The reaction [C8H17S]* + Mo(CO)6 → [C8H17S]Mo(CO)5* + CO at a full inhibitor layer of 1-octanethiol (bound by OctSH → C8H17S* + ½ H2; 5.6 per nm²), less one molecule per cell, on bare TiN(100) (1.78 nm² cell, gas at 10 Pa) was studied in transition-state theory on r2SCAN+rVV10 (remark: not checked against measurements; from a constrained structure, not a true saddle; the reference layer relaxed to a lower form; with estimated vibrations), where its log10 of the fraction of impinging molecules that react at 250 °C equals -31.9.